First-principles data

Calculations on Ti substituting for Si at the (101) twin boundary in C54 TiSi2 (1.24 solute atoms per nm², with a the shortest axis and c the longest) with r²SCAN + Landauer transport (remark: this method missed its lab check on pure metals' clean boundaries; may not be converged) yield an additional specific resistance due to the solute of 0.463 fΩ m², a resistance–area product (RA) of 1.45 fΩ m², a mean electron reflection probability of 48.2 % and a Landauer conductance per unit cross-sectional area of 0.3334 ×10¹⁵ S/m².
Calculations on an In atom (neighbours O at 2.06, 2.08, 2.10, 2.21 and 2.40 Å; nearest metal Ga at 3.00 Å; 4.39 Å from the defect) at an O vacancy holding one H (charge 0; as H on metal; the missing O was bonded to 2 In and 1 Ga; nearest metals In at 1.9 Å, Ga at 2.0 Å, In at 2.2 Å, Zn at 3.9 Å and Zn at 3.9 Å) in amorphous InGaZnO4 of low density (5.53 g/cm³) with r2SCAN meta-GGA (remark: not checked against measurements; a learned potential made the glass; this method's Ga and In couplings were 30 to 70% too small in two measured radicals; the isotropic part lacks core polarization; this form is never the stable one in HSE06) yield an a$_{iso}$(¹¹⁵In) of 104 MHz, a weakest principal hyperfine coupling to the indium-115 nucleus of 103 MHz, a ¹¹⁵In hyperfine coupling tensor principal component (intermediate in magnitude) of 104 MHz and a principal hyperfine parameter A$_{ii}$ of ¹¹⁵In (largest in magnitude) of 105 MHz.
With ωB97M-V//ωB97X-D3(BJ), we obtain for gaseous Pt(CO) (name: carbonylplatinum) (remark: not checked against measurements; unsure, as CCSD(T) disagrees) a vertical IP of 9.01 eV.
Calculations on the reaction Ru(dmpd)2(g) + 7 N2H4(g) → Ru(s) + 14 HCN(g) + 18 H2(g) (dmpd: 2,4-dimethylpentadienyl) with r²SCAN+rVV10//rev-vdW-DF2 (remark: this method missed its lab check, putting depositions too far uphill) yield an E$_{elec}$(products) − E$_{elec}$(reactants) of 20.23 eV, a Δ$_{r}$G at 200 °C, p$_{i}$ = 1 bar for every gas of -0.66 eV, a Δ$_{r}$G at 300 °C, p$_{i}$ = 1 bar for every gas of -4.01 eV and a Δ$_{r}$G at 400 °C, p$_{i}$ = 1 bar for every gas of -7.41 eV.
With rev-vdW-DF2, we obtain for solid Ga(dmae)2Cl (molecular crystal, space group Pna21, 4 formula units per primitive cell, an ordered model of a disordered crystal) (remark: this method missed its lab check on differences between like compounds) a vibrational zero-point energy of the vapour relative to the solid of -3.5 kJ mol⁻¹.
Calculations on B-site La in cubic BAs in F-43m with r2SCAN meta-GGA yield a r$_{min}$(La–As), charge state q = +1 of 2.58 Å, a distance of the La atom from the lattice site, charge +1 of 0.90 Å, a r$_{min}$(La–As), charge state q = 0 of 2.64 Å and a distance of the La atom from the lattice site, charge 0 of 0.90 Å.
With ωB97X-D3(BJ), we obtain for the post-reaction complex of the ligand exchange PtF$_{6}$ + Al(CH$_{3}$)$_{3}$ → Pt(CH$_{3}$)F$_{5}$ + Al(CH$_{3}$)$_{2}$F in the gas phase (triplet) a S − S(separated reactants) at 298 K and 1 bar of -129.6 J/(mol K), a F–Al bond length for the shorter additional bond between the two reactants of 1.84 Å, a MBO(F–Al) for the shorter additional inter-reactant bond of 0.60, a F–Al bond length for the longer additional bond between the two reactants of 1.86 Å, a F–Al Mayer bond order (longer extra bond linking the reactants) of 0.57 and a Hirshfeld fragment charge (first reactant) of -0.53 e.
Calculations on an O atom (bonded to 2 In and 2 Zn; 3.88 Å from the defect) at interstitial H (charge +1; as a hydroxyl; nearest metals Zn at 2.3 Å, Ga at 2.4 Å, Ga at 2.7 Å, Zn at 2.9 Å and Zn at 3.1 Å) in amorphous In-Ga-Zn oxide (In:Ga:Zn = 1:1:2) with HSE06 on r²SCAN geometries (remark: such values missed their lab check; a learned potential made the glass; includes a lasting rearrangement of the glass) yield a ¹⁷O NMR quadrupolar coupling parameter C_Q of -1.85 MHz.